| compound | space group | system | theory | result |
|---|---|---|---|---|
| ordered Ba₀.₂₅Sr₀.₇₅CuSb | C2/m, no. 12 | - | PBEsol | lowest optical phonon frequency at Γ (imaginary shown as negative) 61.71 cm⁻¹ |
| CoCu₄Ta | F4̄3m, no. 216 | - | PET-OMat-S (machine-learned potential) | lowest optical phonon frequency at Γ (imaginary shown as negative) 78.45 cm⁻¹ |
| HfLiNO | Pmmn, no. 59 | - | r2SCAN | lowest optical phonon frequency at Γ (imaginary shown as negative) 95.17 cm⁻¹; mean electronic dielectric constant ε∞ 5.567; static refractive index n(0) averaged over directions 2.360 |
| ordered Cd₀.₂₅Zn₀.₂₅Hg₀.₅S₀.₂₅Te₀.₇₅ | Amm2, no. 38 | biaxially strained by -1.6% in the (001) plane | PET-OMat-S (machine-learned potential) | lowest optical phonon frequency at Γ (imaginary shown as negative) 18.14 cm⁻¹ |
| Cu₂IrPt | P4mm, no. 99 | - | PET-OMat-S (machine-learned potential) | lowest optical phonon frequency at Γ (imaginary shown as negative) 103.7 cm⁻¹ |
| AgLa₂Sr | P4mm, no. 99 | - | PBEsol | lowest optical phonon frequency at Γ (imaginary shown as negative) 53.49 cm⁻¹ |
| PRuSr | P4/nmm, no. 129 | biaxially strained by -2.4% in the (001) plane | HSE06 | lowest optical phonon frequency at Γ (imaginary shown as negative) 83.27 cm⁻¹ |
| CdSe | Fm-3m | +2.4% biaxial strain in the (110) plane, other dimensions held | r2SCAN | lowest optical phonon frequency at Γ (imaginary shown as negative) 49.04 cm⁻¹ |
| ordered In₀.₈Al₀.₂P₀.₈As₀.₂ | Imm2, no. 44 | - | PET-OMAD-S (machine-learned potential) | lowest optical phonon frequency at Γ (imaginary shown as negative) 46.98 cm⁻¹; mean κ_lat (T = 300 K) 18.18 W/(m K); isotopically pure lattice thermal conductivity κ_pure at 300 K, averaged over x, y and z 18.22 W/(m K) |
| Pd₃Sc₂Y | P4/mmm, no. 123 | - | PET-OMat-S (machine-learned potential) | lowest optical phonon frequency at Γ (imaginary shown as negative) 62.26 cm⁻¹ |
| AgInO₈Te₂ | C2/m, no. 12 | biaxially strained by -1.5% in the (001) plane | r2SCAN | lowest optical phonon frequency at Γ (imaginary shown as negative) 51.40 cm⁻¹ |
| Ca2AlC4 | I4/mmm | - | SevenNet-0 (machine-learned potential) | lowest optical phonon frequency at Γ (imaginary shown as negative) -102.0 cm⁻¹ |
| Mg2Zn2Se3Te | C2 | - | MACE-MPA-0 (machine-learned potential) | lowest optical phonon frequency at Γ (imaginary shown as negative) 64.93 cm⁻¹ |
| Zn5S4Te | P3m1 | - | r2SCAN | lowest optical phonon frequency at Γ (imaginary shown as negative) 23.60 cm⁻¹ |
| Na2Li2CaP2 | R-3m | on the lattice of Na2Li2SrP2 | r2SCAN+D3(BJ)-ATM | lowest optical phonon frequency at Γ (imaginary shown as negative) 124.7 cm⁻¹; mean electronic dielectric constant ε∞ 6.597; static refractive index n(0) averaged over directions 2.568 |
| AlCuSc₄Te₈ | P4̄2m, no. 111 | in the CuIn₄AlTe₈ lattice | HSE06 | lowest optical phonon frequency at Γ (imaginary shown as negative) 14.32 cm⁻¹ |
| purple plague (AuAl2) | Fm-3m | +2.4% biaxial strain in the (001) plane, other dimensions held | r2SCAN | lowest optical phonon frequency at Γ (imaginary shown as negative) 205.8 cm⁻¹ |
| AlGaSe₆Zn₃ | R3m, no. 160 | in the ScZn₃GaSe₆ lattice | r2SCAN+D3(BJ) | lowest optical phonon frequency at Γ (imaginary shown as negative) 26.90 cm⁻¹ |
| half-Heusler GeHfPt | - | uniaxial strain ∥ [001]: +3.6% | PBEsol | lowest optical phonon frequency at Γ (imaginary shown as negative) 159.2 cm⁻¹; mean κ_lat (T = 300 K) 16.49 W/(m K); phonon thermal conductivity perpendicular to the c-axis at 300 K 16.67 W/(m K); phonon thermal conductivity along the c-axis at 300 K 16.14 W/(m K); isotopically pure lattice thermal conductivity κ_pure at 300 K, averaged over x, y and z 17.00 W/(m K) |
| MgCd3S2Te2 | Pm | on the lattice of MgZn3S2Te2 | PET-OMAD-S (machine-learned potential) | lowest optical phonon frequency at Γ (imaginary shown as negative) -25.90 cm⁻¹ |
| RhSiY | P4/nmm, no. 129 | - | HSE06 | lowest optical phonon frequency at Γ (imaginary shown as negative) 131.2 cm⁻¹ |
| VMnGa | I4mm | -1.5% uniaxial strain along [001] | PBEsol | lowest optical phonon frequency at Γ (imaginary shown as negative) 186.3 cm⁻¹ |
| Pb4CGe3 | P-4m2 | +3% biaxial strain in the (001) plane | PBEsol | lowest optical phonon frequency at Γ (imaginary shown as negative) 25.10 cm⁻¹ |
| wurtz-stannite Cu₂MgS₄Si | - | - | r2SCAN | lowest optical phonon frequency at Γ (imaginary shown as negative) 61.65 cm⁻¹; mean electronic dielectric constant ε∞ 6.020; static refractive index n(0) averaged over directions 2.454 |